First-principles data

| compound | symmetry | case | theory | remark | result |
|---|---|---|---|---|---|
| FePd6Ni2 | Fmmm | +2.4% biaxial strain in the (001) plane | BEEF-vdW | - | near-Fermi-level density of states (DOS, window half-width ≈ 0.2 eV) 0.892 states/eV per atom; near-E_F spin polarization -59.15 %; highest spin moment of any atom 3.180 μ_B |
| orthorhombic Sb2GaP2As | Imm2 | - | WC | - | near-Fermi-level density of states (DOS, window half-width ≈ 0.2 eV) 0.288 states/eV per atom |
| Bi2AsS | R-3m | - | DFT-PBEsol | - | near-Fermi-level density of states (DOS, window half-width ≈ 0.2 eV) 0.457 states/eV per atom; average v_F 8.809 10⁵ m/s |
| tetragonal LiSc2Ni | P4/mmm | - | DFT-r2SCAN | - | near-Fermi-level density of states (DOS, window half-width ≈ 0.2 eV) 0.745 states/eV per atom; average v_F 3.328 10⁵ m/s |
| tetragonal La5Ag4Sn | P4/mmm | +3.38% shear strain between [110] and [001] | BLYP | - | near-Fermi-level density of states (DOS, window half-width ≈ 0.2 eV) 1.159 states/eV per atom; strain energy 1.562 meV atom⁻¹; shear stress τ 0.500 GPa |
| Y3Ru2Al | P4/mmm | - | DFT-r2SCAN | - | near-Fermi-level density of states (DOS, window half-width ≈ 0.2 eV) 0.512 states/eV per atom; G_H 46.48 GPa; Young's modulus (Voigt–Reuss–Hill average) 119.7 GPa; second-order elastic constant C11 174.3 GPa; second-order elastic constant C12 57.33 GPa; second-order elastic constant C13 65.40 GPa |
| rhombohedral ordered Hg0.6Zn0.4Te | R-3m | - | DFT-HSE06 | doubtful: the k-mesh, or the interpolation on it, may be too coarse | near-Fermi-level density of states (DOS, window half-width ≈ 0.2 eV) 0.390 states/eV per atom |
| monoclinic TiZrVTe6 | Cm | +1.6% biaxial strain in the (001) plane | DFT-r2SCAN | - | near-Fermi-level density of states (DOS, window half-width ≈ 0.2 eV) 0.361 states/eV per atom; near-E_F spin polarization 41.05 %; highest spin moment of any atom 1.896 μ_B |
| rhombohedral Ti4FeC2N3 | R3m | - | DFT-PBEsol | - | near-Fermi-level density of states (DOS, window half-width ≈ 0.2 eV) 0.215 states/eV per atom |
| rhombohedral Mn2Se3 | R-3 | - | MGGAC | - | near-Fermi-level density of states (DOS, window half-width ≈ 0.2 eV) 0.577 states/eV per atom; highest spin moment of any atom 3.556 μ_B |
| triclinic PbSnGePAs | P1 | - | DFT (LDA) | - | near-Fermi-level density of states (DOS, window half-width ≈ 0.2 eV) 0.213 states/eV per atom; G_H 12.53 GPa; Young's modulus (Voigt–Reuss–Hill average) 34.77 GPa; Hill-averaged Poisson ratio 0.387; longitudinal wave velocity of the polycrystalline aggregate 3.191 km s⁻¹; polycrystalline transverse sound velocity 1.369 km s⁻¹ |
| trigonal Pt2Al3 | P-3m1 | -1.2% uniaxial strain along [0001] | DFT (LDA) | - | near-Fermi-level density of states (DOS, window half-width ≈ 0.2 eV) 0.174 states/eV per atom; strain energy 1.984 meV atom⁻¹; σ (uniaxial, tension positive) -3.397 GPa |
| rhombohedral Ti2Ni3Cu3 | R32 | - | DFT (LDA) | - | near-Fermi-level density of states (DOS, window half-width ≈ 0.2 eV) 0.500 states/eV per atom |
| tetragonal Y4AuZn | P4/mmm | +2.4% biaxial strain in the (001) plane | AM05 | - | near-Fermi-level density of states (DOS, window half-width ≈ 0.2 eV) 1.448 states/eV per atom |
| Sc2Pd2Sn | P4/mbm | - | DFT-HSE06 | - | near-Fermi-level density of states (DOS, window half-width ≈ 0.2 eV) 0.442 states/eV per atom |
| monoclinic Sb4AlN3As2 | Cm | - | DFT-HSE06 | - | near-Fermi-level density of states (DOS, window half-width ≈ 0.2 eV) 0.090 states/eV per atom |
| cubic MnRu | Pm-3m | - | DFT-HSE06 | doubtful | near-Fermi-level density of states (DOS, window half-width ≈ 0.2 eV) 0.405 states/eV per atom; near-E_F spin polarization 29.19 %; highest spin moment of any atom 3.825 μ_B |
| rhombohedral CdAg4As2 | R-3m | - | MS-PBEl | - | near-Fermi-level density of states (DOS, window half-width ≈ 0.2 eV) 0.210 states/eV per atom |
| tetragonal SmSF | P4/nmm | - | DFT-r2SCAN | - | near-Fermi-level density of states (DOS, window half-width ≈ 0.2 eV) 0.779 states/eV per atom; near-E_F spin polarization 99.18 %; highest spin moment of any atom 4.973 μ_B |
| tetragonal ZrHg2Sb | I-4m2 | -2.4% biaxial strain in the (001) plane, other dimensions held | SCAN+rVV10 | - | near-Fermi-level density of states (DOS, window half-width ≈ 0.2 eV) 0.400 states/eV per atom; average v_F 5.428 10⁵ m/s; strain energy 20.11 meV atom⁻¹; mean in-plane stress σ_∥ (positive = tensile) -6.613 GPa |
| NbMoIr6 | P-6m2 | +1.6% uniaxial strain along [1-100] | DFT-r2SCAN | doubtful: the average over energy may be far from the value at the Fermi level itself, and can even change the other way | near-Fermi-level density of states (DOS, window half-width ≈ 0.2 eV) 0.470 states/eV per atom |
| Mg4Pt2GaSn | P-6m2 | - | LAK | - | near-Fermi-level density of states (DOS, window half-width ≈ 0.2 eV) 0.160 states/eV per atom |
| Si2Ge | P63/mmc | - | LAK | - | near-Fermi-level density of states (DOS, window half-width ≈ 0.2 eV) 0.437 states/eV per atom |
| A15 V3Ir | Pm-3n | +4.5% shear strain between [110] and [001] | optB88-vdW | doubtful | near-Fermi-level density of states (DOS, window half-width ≈ 0.2 eV) 0.767 states/eV per atom |